Computed values

compound & case & theory & remark & result \\
\hline
N substituting for O near the a-Al2O3/a-InGaZnO4 interface & 1.8 Å into the amorphous InGaZnO4 from interface 2, at a site bonded to 2 In + 2 Zn & TASK & one site in one model; a metastable level in HSE06; the glass itself may hold the carrier; the same calculation in HSE06 missed its lab check & (+1/0) charge transition level above the VBM of amorphous InGaZnO4 0.42 eV; (0/-1) charge transition level above the VBM of amorphous InGaZnO4 0.80 eV \\
substitutional C on an O site with added H near the amorphous SiO2/amorphous InGaZnO4 interface & 1.7 Å into the amorphous InGaZnO4 from interface 1 & r²SCAN & one site in one model; a metastable level in HSE06; the passivant doesn't stay bonded at the defect; its depth differs with its charge; the same calculation in HSE06 missed its lab check & (0/-1) charge transition level above the VBM of amorphous InGaZnO4 1.22 eV \\
oxygen vacancy with 2 incorporated fluorine atoms near the interface of amorphous HfO2 on amorphous InGaZnO4 & 5.7 Å into the amorphous HfO2 from interface 1 & HSE & one site in one model; includes a wider rearrangement of the stack; involves a charge at which the stack's own anions bond to each other; this method missed its lab check & (+2/0) charge transition level above the VBM of amorphous InGaZnO4 1.27 eV \\